Task: estimate the PET-MAD-S 1.6 (machine-learned potential) result for TiSnPb2S6 (space group Amm2, no. 38) (at 4 GPa).
Answer: volume 22.8 Å³ per atom

Q: What does PBE+U give for Li5MnO4 (space group Aea2)?
A: The energy of formation is -2.09 eV per atom.

Q: What does GFN1-xTB (tight binding) give for spinel zinc gallate?
A: The volume is 11.7 Å³ per atom.

Task: estimate the DFT-PBE result for B5NP4 (space group R3m).
Answer: density 2.993 g/cm³, mean distance to the nearest neighbour 1.850 Å, lattice constant a 3.115 Å, lattice constant c 38.01 Å and mean distance from the B site to its first shell of neighbours 1.901 Å

Task: estimate the PBE+rVV10L result for CZTSe (space group I-42m, no. 121) (uniaxially strained by -3% along [001]).
Answer: calculated band gap 0.00 eV
In experiments on unstrained Cu2ZnSnSe4 (I-4), the band gap is 1.04 eV.

Task: estimate the PBEsol+D3 result for rubidium fluorosulfite (space group P2_1/m, no. 11).
Answer: hole mass (harmonic mean over directions) 3.863 m_e

Q: What does DFT-PBE give for TiSiC2 (space group P3m1, no. 156) (at 9 GPa)?
A: The volume is 11.3 Å³ per atom.

Task: estimate the DFT-PBEsol result for ordered Ga0.5Al1.5O3 (space group R3, no. 146).
Answer: hole mass (harmonic mean over directions) 1.756 m_e

Task: estimate the DFT (r2SCAN) result for VCuS2 (space group P-3m1, no. 164) (remark: not the ground state).
Answer: net moment 0.50 μB per atom

Task: estimate the DFT-PBE result for In6P4AsSb (space group Cm).
Answer: lattice constant a 22.44 Å, lattice constant b 4.319 Å, lattice constant c 7.490 Å, density 4.896 g/cm³, mean distance to the nearest neighbour 2.610 Å and β of the conventional cell 109.4 °

Task: estimate the DFT (r2SCAN) result for Ba3SnTi2O9 (space group Cmmm) (remark: doubtful).
Answer: hole mass (harmonic mean over directions) 1.292 m_e

Task: estimate the DFT-PBEsol result for Sn6In2CoAu (space group C2, no. 5).
Answer: density 8.671 g/cm³, mean distance to the nearest neighbour 2.670 Å, lattice constant a 6.388 Å, lattice constant b 11.48 Å, lattice constant c 6.255 Å and β of the conventional cell 90.39 °

Task: estimate the DFT-PBE result for SnTiBa2O6 (space group P4/mmm, no. 123) (ε_biax = -3% in the (110) plane, all other strains zero).
Answer: mean in-plane stress, positive in tension -12.82 GPa

Q: What does HSE06@PBE give for a sheet of In3Ga5Se8 (+1% biaxial strain in its plane)?
A: The ionization potential is 6.19 eV.

Task: estimate the MACE-MPA-0 (machine-learned potential) result for PdNi (space group R-3m) (-1% biaxial strain in the (0001) plane).
Answer: volume 13.2 Å³ per atom

Q: What does PET-MAD-S 1.6 (machine-learned potential) give for KBiNb2O6 (space group P4/mmm) (at 2.5 GPa)?
A: The volume is 12.8 Å³ per atom.